First-principles data

Ru6Co6Cu3Ni (space group Fmm2)
functional: PET-OMat-S (machine-learned potential)
average volume per atom: 12 Å³/atom

TaMoSi2C4(11-20) surface (space group P3m1), 4.7-Å-thick slab
functional: r2SCAN+SOC
remark: doubtful: it includes the strain energy of another functional's geometry
γ_surf: 2.1 J/m^2

Y4CS3 (space group I4/mmm), I substituting for S (site 1 of 2), 1 in 12
functional: hybrid DFT (HSE06)
density of states within about 0.4 eV of the Fermi energy: 0.278 states/eV per atom

IrRhNiAl3 (space group P3m1), Zn_Al defect (next to 3 Ir, 2 Ni and 3 Rh), substituted fraction x = 1/18
functional: DFT-PBEsol
remark: doubtful
substitutional energy: 1.0 eV

Ba2Au4AlGe3 (space group P-4m2), neutral Al-on-Au antisite (site 3 of 3), 30-atom cell, from the pure elements
functional: DFT-PBEsol
ΔEf: 0.7 eV

Sc5AsTe5 (space group C2/m)
functional: DFT (r2SCAN)
calculated band gap: 0.0 eV

SrMg4Ge3 (space group P4/mmm)
functional: DFT-PBEsol
average volume per atom: 22 Å³/atom

Ti4SnBiN2 (space group P-6m2)
functional: DFT (r2SCAN)
density of states within about 0.4 eV of the Fermi energy: 0.565 states/eV per atom

Sc2Pd2Ge (space group C2/c), Cu substituting for Pd, 1 in 12
functional: hybrid DFT (HSE06)
density of states within about 0.4 eV of the Fermi energy: 0.352 states/eV per atom

Ba2LaTaO6 (space group R-3), Ir_Ta defect, substituted fraction x = 1/4
functional: DFT (r2SCAN)
remark: doubtful
largest single-site spin moment (m_max): 1.020 Bohr magnetons

CaLa2Pt2(100) surface (space group P4/mbm), 11.9-Å-thick slab
functional: DFT (r2SCAN)
γ_surf: 1.0 J/m^2

MgZnS2(010) surface (space group Pmc21), 20.3-Å-thick slab
functional: hybrid DFT (HSE06)
γ_surf: 0.6 J/m^2

In6TeS3Se2 (space group Cm), 2D sheet, 2L
functional: DFT (LDA)
remark: doubtful
CBM depth below vacuum: 5.0 eV

K2HfH6 (space group P-62m)
functional: SevenNet-l3i5 (machine-learned potential)
bulk modulus B: 29 GPa

Sc2InAlN4 (space group P4/mmm), (110) surface, 8.9 Å film
functional: hybrid DFT (HSE06)
calculated direct band gap: 1.496 eV

hexagonal gallium telluride (space group P63/mmc), Cd_Te defect, substituted fraction x = 1/16
functional: rVV10
substitutional energy: 1.8 eV

Sc6Rh5Ge(001) surface (space group Immm), 6.8-Å-thick slab
functional: DFT-PBEsol
WF: 4.0 eV

MgCdSSe (space group Pmn21)
functional: rev-vdW-DF2
remark: doubtful: it includes the strain energy of another functional's geometry
enthalpy of formation: -1.0 eV per atom

Hf3NbC4 (space group Cmmm), Si_C defect (next to 4 Hf and 2 Nb), substituted fraction x = 1/16
functional: DFT (r2SCAN)
lattice parameter along the a axis: 6.571 Å
lattice constant b: 9.276 Å
length of lattice vector c: 3.281 Å
average of the 6 shortest interatomic distances from the doping site: 2.457 Å
volume change per atom: 3.010 %

Cs3AgAuI (space group C2/c)
functional: r2SCAN+D3(BJ)
remark: doubtful: it includes the strain energy of another functional's geometry
enthalpy of formation: -0.7 eV per atom

Ta2Pt9In (space group P4/mmm), neutral Ta_Pt defect (site 4 of 4), 24-atom supercell
functional: OFR2
density of states within about 0.4 eV of the Fermi energy: 0.509 states/eV per atom

wurtz-stannite MgCu2SiSe4, Cl_Se defect (site 1 of 3), substituted fraction x = 1/16
functional: hybrid DFT (HSE06)
substitutional energy: 0.8 eV

CuNi3Sn2Sb (space group Cm)
functional: hybrid DFT (HSE06)
density of states within about 0.4 eV of the Fermi energy: 0.309 states/eV per atom

Zr3Pd5 (space group P4/mmm), neutral Zr-on-Pd antisite (site 2 of 3), 32-atom cell, Zr-rich
functional: r2SCAN+SOC
remark: doubtful: it includes the strain energy of another functional's geometry
ΔEf: 1.2 eV

FrRb4H5(100) surface (space group Immm), 8.5-Å-thick slab
functional: hybrid DFT (HSE06)
γ_surf: 0.2 J/m^2

Ba2SrCaSe3S (space group Pm)
functional: r2SCAN-L
remark: doubtful: it includes the strain energy of another functional's geometry
enthalpy of formation: -2.3 eV per atom

In2GeS (space group I-42d), (110) surface, 4.2 Å film
functional: hybrid DFT (HSE06)
valence band maximum below the vacuum level: 5.3 eV

AlNbCN (space group P3m1), neutral Va_Nb defect (next to 4 C), 36-atom host supercell, chemical potentials taken from the elemental phases
functional: N12
remark: doubtful: it includes the strain energy of another functional's geometry
ΔEf: 6.1 eV

La7Pt2Te2 (space group Imm2), K substituting for La (3-fold site), 1 in 21
functional: r2SCAN+SOC
remark: doubtful: it includes the strain energy of another functional's geometry
substitutional energy: 1.1 eV

MgNi3(0001) surface (space group P63/mmc), 8.2-Å-thick slab
functional: hybrid DFT (HSE06)
remark: doubtful: it includes the strain energy of another functional's geometry
γ_surf: 1.2 J/m^2

Ta2W5(0001) surface (space group R-3m), 12.9-Å-thick slab
functional: DFT (r2SCAN)
WF: 4.2 eV

InGaSeTe (space group P3m1), 2D sheet, 3L
functional: PBEsol+D3
remark: doubtful: the smearing may have much effect on the result
CBM depth below vacuum: 5.3 eV